DFT results

With r2SCAN meta-GGA, we obtain for orthorhombic Si2CGe (Cmm2) a lattice constant a of 6.996 Å, a lattice constant b of 14.05 Å and a lattice constant c of 4.899 Å.
Calculations on a Se atom occupying a S lattice site (site 2 of 3) in monoclinic PtTa2S6 (C2/m) (1 out of 18) with r²SCAN+D3(BJ) yield a lattice constant a of 11.94 Å, a lattice constant b of 3.281 Å, a lattice constant c of 10.03 Å, a mean distance from the doped site to its 3 nearest neighbours of 2.549 Å and a change in volume per atom of 1.165 %.
With r2SCAN meta-GGA, we obtain for a Ni atom occupying an Al lattice site in hexagonal Ti4AlC3 (P6_3/mmc) (16.7% Ni substitution) a lattice constant a of 3.066 Å, a lattice constant c of 23.52 Å, a mean distance from the doped site to its 12 nearest neighbours of 2.956 Å and a change in volume per atom of -0.696 %.
Calculations on a Pt atom occupying a Hg lattice site in stannite Cu2HgSiTe4 (1 out of 4) with r2SCAN meta-GGA yield a lattice constant a of 6.124 Å, a lattice constant c of 11.73 Å, a mean distance from the doped site to its 4 nearest neighbours of 2.631 Å and a change in volume per atom of -1.852 %.
Calculations on an Ag atom occupying a Mg lattice site (next to 3 In, 3 Ir, 4 Mg and 1 Ni) in hexagonal Mg4IrNiIn2 (P-6m2) (1 out of 16) with r2SCAN meta-GGA yield a lattice constant a of 4.535 Å, a lattice constant c of 8.410 Å, a mean distance from the doped site to its 11 nearest neighbours of 2.867 Å and a change in volume per atom of -0.844 %.
With r2SCAN meta-GGA, we obtain for orthorhombic YPtAl (Pnma) a lattice constant a of 6.929 Å, a lattice constant b of 4.409 Å, a lattice constant c of 7.699 Å, a density of 8.782 g/cm³, a mean distance to the nearest neighbour of 2.686 Å and a shortest distance between two atoms of 2.594 Å.
Calculations on orthorhombic VTe5 (Cmcm) with r²SCAN+D3(BJ) yield a lattice constant a of 3.905 Å, a lattice constant b of 14.33 Å, a lattice constant c of 13.48 Å, a density of 6.066 g/cm³, a mean distance to the nearest neighbour of 2.771 Å and a mean spacing of the layers of 7.163 Å.
With r2SCAN meta-GGA, we obtain for Ga substituting for Sn (next to 3 Se and 3 Te) in Pb5Sn2Se2Te5 (Cm) (1 in 6) a lattice constant a of 7.760 Å, a lattice constant b of 4.496 Å, a lattice constant c of 26.00 Å, a mean distance from the doped site to its 6 nearest neighbours of 3.086 Å and a change in volume per atom of -0.920 %.
Calculations on a Te atom occupying an I lattice site in monoclinic bismuth selenoiodide (BiSeI) (P2_1/m) (1 out of 8) with r²SCAN+D3(BJ) yield a lattice constant a of 6.714 Å, a lattice constant b of 4.219 Å, a lattice constant c of 7.474 Å, a mean distance from the doped site to its 3 nearest neighbours of 3.111 Å and a change in volume per atom of -2.328 %.
Calculations on Ca2ScPd3As4 (P-4m2) with r2SCAN meta-GGA yield a lattice constant a of 4.243 Å and a lattice constant c of 11.06 Å.
With GGA-PBEsol, we obtain for an Y atom occupying a Gd lattice site (site 2 of 2) in hexagonal gadolinium indate (1 out of 6) a lattice constant a of 6.323 Å, a lattice constant c of 12.28 Å, a mean distance from the doped site to its 7 nearest neighbours of 2.344 Å and a change in volume per atom of -0.433 %.
With r2SCAN meta-GGA, we obtain for monoclinic Ba3Pt7Ga2 (C2/m) a lattice constant a of 9.950 Å, a lattice constant b of 5.745 Å and a lattice constant c of 9.185 Å.
With GGA-PBEsol, we obtain for a Si atom occupying a Ge lattice site (site 4 of 4) in triclinic gadolinium pyrogermanate (Gd2Ge2O7) (P1) (1 out of 8) a lattice constant a of 6.799 Å, a lattice constant b of 6.751 Å, a lattice constant c of 6.895 Å, a mean distance from the doped site to its 4 nearest neighbours of 1.643 Å and a change in volume per atom of -0.227 %.
Calculations on a Nb atom occupying a Ta lattice site in monoclinic TaAt4 (C2/m) (25% Nb substitution) with HSE06+D3 yield a lattice constant a of 13.83 Å, a lattice constant b of 7.861 Å, a lattice constant c of 9.698 Å, a mean distance from the doped site to its 7 nearest neighbours of 2.934 Å and a change in volume per atom of -0.359 %.
With r2SCAN meta-GGA, we obtain for Sn substituting for Ga in BaSrGa4O8 (Imm2) (1 in 8) a lattice constant a of 8.392 Å, a lattice constant b of 9.400 Å, a lattice constant c of 5.338 Å, a mean distance from the doped site to its 4 nearest neighbours of 2.053 Å and a change in volume per atom of 2.530 %.
Calculations on a Bi atom occupying a Te lattice site in rhombohedral CsLaTe2 (R-3m) (1 out of 14) with r2SCAN meta-GGA yield a lattice constant a of 4.798 Å, a lattice constant c of 26.62 Å, a mean distance from the doped site to its 3 nearest neighbours of 3.325 Å and a change in volume per atom of 0.690 %.